crystal & system & method & remark & result \\
\hline
amorphous SiO₂ surface with 1.4 free OH/nm² & etch step (*O)3Si(OH) + HF(g) + NH3(g) → (*O)2SiF(OH) + *OH + NH3(g) (HF breaking the Si-O back bond, with NH3 as the proton's relay), at the Si atom initially coordinated to four O atoms at 1.62, 1.64, 1.64 and 1.66 Å, breaking the 1.66 Å bond, 1.45 nm² supercell & HSE06-D3(BJ)//r²SCAN+rVV10 with a ωB97M-V cluster correction & not checked against measurements; one patch of a glass that a learned potential made; one site of one small amorphous model; the surface is metastable, as it has a lower form & total adsorption energy of the two co-adsorbed reactants (negative for exothermic adsorption) -2.00 eV; reaction energy from separated reactants to separated products -2.13 eV; energy of reaction from infinitely separated reactants to surface-bound products prior to desorption -2.81 eV; energy required to desorb the volatile reaction product 0.67 eV \\
Si₀.₅Ge₀.₅(100)-(2×1):H (one H per dimer atom) & etch step (*Si)GeF3 + HF(g) + H2O(g) → *SiH + GeF4(g) + H2O(g) (HF breaking the last Ge-Si back bond, with H2O as the proton's relay; once the site has reacted with 2 HF), four-coordinate Ge site, Ge-F = 1.73/1.75/1.75 Å and Ge-Si = 2.39 Å in the initial state, 2.39 Å bond dissociates, 1.22 nm² periodic cell & RPBE//r²SCAN+rVV10 & not checked against measurements; one random arrangement of the alloy & total adsorption energy of the two co-adsorbed reactants (negative for exothermic adsorption) -0.36 eV \\
amorphous Si2N2O with 1.7 NH2, 3.4 OH and 3.4 NH per nm² & etch step (*N)(*O)2Si(NH2) + HF(g) + H2O(g) → (*O)2SiF(NH2) + *NH + H2O(g) (HF breaking the Si-N back bond, with H2O as the proton's relay), at the Si that starts bonded to O at 1.63, O at 1.64, N at 1.71 and N at 1.72 Å, whose 1.72 Å bond breaks, 1.18 nm² cell & RPBE//r²SCAN+rVV10 & not checked against measurements; one patch of a glass that a learned potential made; one site of one small amorphous model; the surface is metastable, as it has a lower form & total adsorption energy of the two co-adsorbed reactants (negative for exothermic adsorption) -0.90 eV \\
β-Si₃N₄(0001) with NH₂ and NH coverages of 6.0 and 6.0 nm⁻² & etch step (*N)2(*NH)SiCl + HCl(g) + H2O(g) → (*N)(*NH)SiCl2 + *NH + H2O(g) (HCl breaking the Si-N back bond (to *N), with H2O as the proton's relay), supercell cross-section 1.50 nm² & HSE06-D3(BJ)//r²SCAN+rVV10 & not checked against measurements; a proton is already shared or passed in the adsorbed state & total adsorption energy of the two co-adsorbed reactants (negative for exothermic adsorption) -1.80 eV \\
hydroxylated bixbyite In₂O₃(111) with 3.4 bridging OH per nm² & etch step *In + *OH + HF(g) + H2O(g) → *In-F + H2O(g) + H2O(g) (HF turning OH into H2O, with H2O as the proton's relay), supercell cross-section 1.78 nm² & r²SCAN+rVV10 & not checked against measurements & total adsorption energy of the two co-adsorbed reactants (negative for exothermic adsorption) -1.79 eV; reaction energy from separated reactants to separated products -0.41 eV; energy of reaction from infinitely separated reactants to surface-bound products prior to desorption -2.39 eV \\
H-terminated 4H-SiC(0001) (one H per surface Si atom) & etch step (*C)2Si(OH)2 + H2O(g) + H2O(g) → (*C)Si(OH)3 + *CH + H2O(g) (H2O breaking the Si-C back bond, with a second H2O as the proton's relay; once the site has reacted with 1 H2O), supercell cross-section 0.98 nm² & HSE06-D3(BJ)//r²SCAN+rVV10 & not checked against measurements; on the hexagonally stacked one of this polytype's two terraces & total adsorption energy of the two co-adsorbed reactants (negative for exothermic adsorption) -0.98 eV; reaction energy from separated reactants to separated products -0.43 eV; energy of reaction from infinitely separated reactants to surface-bound products prior to desorption -0.91 eV; energy required to desorb the volatile reaction product 0.48 eV \\
hydroxylated MgO(111), with 13.1 bridging OH per nm² & etch step *Mg + *OH + HF(g) + H2O(g) → *Mg-F + H2O(g) + H2O(g) (HF turning OH into H2O, with H2O as the proton's relay), 0.91 nm² cell & RPBE//r²SCAN+rVV10 & not checked against measurements & total adsorption energy of the two co-adsorbed reactants (negative for exothermic adsorption) -0.64 eV; reaction energy from separated reactants to separated products -1.05 eV \\
Ge(111) surface with each topmost Ge atom bonded to one H atom & etch step (*Ge)GeBr3 + HF(g) + H2O(g) → *GeH + GeBr3F(g) + H2O(g) (HF breaking the last Ge-Ge back bond, with H2O as the proton's relay), supercell cross-section 1.25 nm² & rev-vdW-DF2//r²SCAN+rVV10 & not checked against measurements & total adsorption energy of the two co-adsorbed reactants (negative for exothermic adsorption) -0.84 eV; reaction energy from separated reactants to separated products 0.66 eV; energy of reaction from infinitely separated reactants to surface-bound products prior to desorption 0.15 eV; product desorption energy (total for both gas molecules) 0.51 eV \\